DFT-HSE06 run on (100) CaCo2B2N surface in I4/mmm, No. 139, film thickness 5.1 Å finished: electronic DOS in a window of about ±0.2 eV centered on the Fermi energy = 0.206 states/eV per atom, spin polarization ratio near the Fermi energy = 45.58 %, maximum spin magnetic moment on a single atom = 1.787 μB
DFT-HSE06 run on ilmenite-type CdSnO3, erbium on the cadmium site (ErCd), 1 in every 8 substituted finished: calculated HOMO-LUMO gap = 0.000 eV
r2SCAN+rVV10 run on zinc-blende CdS in F-43m, No. 216, germanium on the sulfur site (GeS), 1 in every 16 substituted finished: calculated widest DOS gap near the Fermi level EF = 0.404 eV, calculated HOMO-LUMO gap = 0.000 eV; vs measured: undoped CdS (sphalerite, F-43m): band gap = 2.42 eV (298 K)
DFT-PBEsol run on ZrTiSnS6, bromine on the sulfur site (BrS) (site 1 of 2) in a sheet, 1 in every 24 substituted finished: maximum spin magnetic moment on a single atom = 0.110 μB
HISS run on Sc5InN6 in Pmmm, No. 47 finished: calculated widest DOS gap near the Fermi level EF = 2.085 eV, calculated HOMO-LUMO gap = 2.085 eV
DFT-r2SCAN run on Ag4Cu in C2/m, No. 12, neutral nitrogen interstitial defect (N_i), in the copper-rich limit, using a cell of 30 atoms finished: E_f = 2.30 eV
DFT-r2SCAN run on Ag3Al5 in P4/mmm, No. 123 finished: electronic DOS in a window of about ±0.2 eV centered on the Fermi energy = 0.317 states/eV per atom
MS2 run on IrSF in P3m1, No. 156 finished: CBM effective mass = 1.26 mₑ
DFT-HSE06 run on (11-20) Li2Ba2SbBi surface in P-6m2, No. 187, film thickness 12.3 Å finished: calculated E_gap = 0.97 eV
DFT-PBEsol run on LaPd4Al in Cmmm, No. 65, neutral native lanthanum interstitial (La_i), 36-atom supercell, referenced to the pure elements finished: E_f = 1.86 eV
MACE-MPA-0 (machine-learned potential) run on ScZrCoSi2 in C2/m, No. 12 finished: bulk modulus B = 136 GPa
r2SCAN+D3(BJ) run on PbBrI in R-3m, No. 166, neutral native bromine interstitial (Br_i), 24-atom supercell, referenced to the pure elements finished: E_f = 0.62 eV
PET-OMAD-S (machine-learned potential) run on (010) Y2Hf2N3 surface in C2/m, No. 12, film thickness 6.7 Å finished: surface energy per unit area = 1.86 J/m2
PET-OMAD-S (machine-learned potential) run on Cu2GeSSe2 in Cm, No. 8, nitrogen on the sulfur site (NS), 1 in every 6 substituted finished: substitution energy E_sub = 1.07 eV
DFT-PBEsol run on Na2CdGe2S6 in Cc, Au substituting for Cd, 1 in 4 finished: net spin magnetization integrated over the cell = 1 μB, maximum spin magnetic moment on a single atom = 0.241 μB
rMS-RPBEl run on α-MoB2 in P6/mmm, No. 191, gadolinium on the molybdenum site (GdMo), 1 in every 8 substituted finished: substitution energy E_sub = -1.07 eV
optB88-vdW run on IrSnSe4 in C2/m, No. 12, sulfur on the selenium site (SSe) (next to 1 Ir and 2 Sn), 1 in every 24 substituted finished: electronic DOS in a window of about ±0.4 eV centered on the Fermi energy = 0.605 states/eV per atom
DFT-HSE06 run on WRh2Co, (100) slab, film thickness ca. 8 Å, {0001} surface in the underlying hexagonal setting finished: calculated E_gap = 0.00 eV
DD-r2SCANH run on YCu3Se3 in R-3, No. 148 finished: calculated widest DOS gap near the Fermi level EF = 1.960 eV, calculated HOMO-LUMO gap = 1.960 eV; vs measured: YCu3Se3 (trigonal, P-3): band gap = 0.88 eV (thermal gap from conductivity)
PBEsol+DMFT run on (110) WMnFeAl surface in F-43m, No. 216, film thickness 4.1 Å finished: max. long-lived d moment (PM state) = 1.644 μB, largest instantaneous d-shell moment m_inst = 2.471 μB, quasiparticle mass renormalization = 2.566
DFT-PBEsol run on NbRu5Al4 in P4/mmm finished: elastic stiffness constant C33 = 367.5 GPa, elastic stiffness constant C44 = 114.6 GPa, Poisson's ratio from the Hill-averaged bulk and shear moduli = 0.284, aggregate compressional wave velocity VP = 6.614 km/s, shear sound speed (polycrystalline) = 3.633 km/s, Debye temperature from elastic constants = 503.8 K
MACE-MPA-0 (machine-learned potential) run on W4MoSi10 in Immm, neutral Mo-on-W antisite (site 1 of 2), 30-atom cell, from the pure elements finished: E_f = -0.39 eV
DFT-r2SCAN run on CoPt2Cu2 in R3m finished: average volume per atom = 13.3 Å^3/atom
B3PW91 run on SrPbCa2Zn2S6 in Amm2, No. 38 finished: strong-absorption onset (α = 10 μm⁻¹) = 4.354 eV, R at 589 nm = 17.03 %, refractive index at 589 nm = 2.405, imaginary part of the refractive index at 589 nm = 0.000, refractive index at 193 nm = 2.472, imaginary part of the refractive index at 193 nm = 1.792